At the r²SCAN level, C at an asymmetric GB (misorientation angle 70°, planes (10 -6 -4 1)/(8 -6 -2 -9)) in Ru (hcp) (lowest configuration found in the search, areal density 7.94 solute atoms/nm²) (remark: the solute changed the boundary's structure) shows a shortest C-Ru distance of 1.94 Å, a mean Bader charge of the C solute atoms of -0.80 e and a mean Voronoi volume of the C solute atoms of 9.9 Å³.
According to PBEsol (partly with r2SCAN force constants) + T-matrix and Boltzmann transport, a Br-for-N substitution (BrN) in AlN (defects of charge +2 at 1 × 10²⁰ cm⁻³, no scattering by free electrons or holes) (remark: the same calculation in r2SCAN missed its lab check on dopants that give free carriers; the defect's scattering is probably a little low) has a mean phonon-defect scattering rate from the force-constant change alone (2 THz) of 0.26 ns⁻¹, a mean phonon-defect scattering rate from the force-constant change alone (3 THz) of 1.7 ns⁻¹, a mean phonon-defect scattering rate from the force-constant change alone (4 THz) of 7.9 ns⁻¹, a mean phonon-defect scattering rate from the force-constant change alone (6 THz) of 170 ns⁻¹, a mean phonon-defect scattering rate from the force-constant change alone (8 THz) of 150 ns⁻¹ and a mean phonon-defect scattering rate from the force-constant change alone (12 THz) of 130 ns⁻¹.
According to HSE06-D3(BJ)//r2SCAN+rVV10, the ligand transfer Cl* + Zn(C2H5)2 → C2H5* + ZnCl(C2H5), which hands C2H5 to a top Cu atom (originally bonded to 4 Cl) on CuCl<sub>2</sub>(001) surface (periodic surface cell, 1.67 nm² in area) (remark: not checked against measurements; a lower magnetic state may exist) has a reaction energy (from the separated reactants to the separated products, in the surface's lowest form found) of 0.09 eV.
According to r2SCAN+rVV10, a freestanding HfO<sub>2</sub> membrane with (001) faces and 6 cation layers, derived from the polar oIII polymorph (Pca2_1) (c polar, 52 Å² 1×2 cell, 2 × (OH⁻ on the P+ surface, H⁺ on the P− surface), 2 La replacing Hf in the outermost cation layer at P−, 1 oxygen vacancy per cell) (remark: not checked against measurements; includes a lasting rearrangement of the host; sensitive to the arrangement of H; the k-mesh can miss a band edge) has an ionisation energy (polarization's positive face) of 6.68 eV, an ionisation energy (polarization's negative face) of 5.17 eV, an electron affinity (polarization's positive face) of 2.41 eV, an electron affinity (polarization's negative face) of 0.90 eV and a computed band gap (counting any surface states) of 4.26 eV.
According to LDA, an uncharged 180° domain wall in a CuInP2S6-type monolayer of CuInP2S6 (at -2% biaxial strain, started between two rows of mobile ions, two walls per 2 cells) (remark: not checked against measurements; the wall may be at a saddle, and functionals differ widely) has a wall energy (negative if stripes are preferred) of 1.29 meV/Å and a peak polar displacement between the walls as a share of the uniform layer's of 1.
At the ωB97M(2)//PBE0-D3(BJ) level, the gas-phase reaction Ga(OtBu) → Ga + OtBu (remark: not checked against measurements) shows a bond dissociation enthalpy at 298 K of 411.2 kJ/mol.
At the r2SCAN with HSE06 band edges level, Sb on Zn's site in zinc-blende ZnSe in F-43m (remark: a further charge may be stable; a charge may not be stable) shows a lowest stable charge of -1 e.
At the DD-PBE0 on HSE06 geometries level, an Os-for-Ga substitution (OsGa) in InGaZnO<sub>4</sub> in P2/m, no. 10 (Ga and Zn ordered in rows, charge +2, spin 1/2, about Cs symmetry, nucleus: In with 6 O at 2.15 to 2.28 Å, 3.72 Å from the atom with the most spin) (remark: the isotropic part lacks core polarization) shows an isotropic ¹¹⁵In hyperfine coupling a of -5.71 MHz and an axial ¹¹⁵In hyperfine coupling b (A∥ = a + 2b) of -0.11 MHz.